Simulation summary

PET-OMat-S (machine-learned potential) gives cubic Ba₂CoLaO₆ (#225) (ε_biax = +2% in the (001) plane, all other strains zero) an energy relative to the unstrained cell of 7.696 meV/atom and a mean in-plane stress, positive in tension of 3.749 GPa.
r2SCAN gives orthorhombic B₂Ni₂PdRu (#42) (under biaxial strain of -0.8% in the (010) plane) an energy relative to the unstrained cell of 1.669 meV/atom and a mean in-plane stress, positive in tension of -3.384 GPa.
MACE-MPA-0 (machine-learned potential) gives orthorhombic Co₃MnPd (#44) (under biaxial strain of -1.2% in the (010) plane) an energy relative to the unstrained cell of 0.789 meV/atom and a mean in-plane stress, positive in tension of -0.967 GPa.
MACE-MPA-0 (machine-learned potential) gives rhombohedral MgSSe₄Zn₄ (#160) (under biaxial strain of +1.5% in the (10-10) plane) an energy relative to the unstrained cell of 3.275 meV/atom and a mean in-plane stress, positive in tension of 1.457 GPa.
PBEsol predicts that CuGaTi2O6 (R3) (-2.4% biaxial strain in the (10-10) plane) has an energy relative to the unstrained cell of 10.92 meV/atom and a mean in-plane stress, positive in tension of -7.096 GPa.
OFR2 predicts that Hg5ZnSe5Te (P3) (+3% biaxial strain in the (0001) plane) has an energy relative to the unstrained cell of 12.71 meV/atom and a mean in-plane stress, positive in tension of 2.341 GPa.
PBEsol gives cubic PoSe₃ (#229) (under biaxial strain of +2.25% in the (001) plane) (remark: doubtful) an energy relative to the unstrained cell of 10.69 meV/atom.
r2SCAN+rVV10 gives triclinic GeO₈Pb₅ (#2) (under biaxial strain of +1% in the (001) plane) an energy relative to the unstrained cell of 1.283 meV/atom and a mean in-plane stress, positive in tension of 1.460 GPa.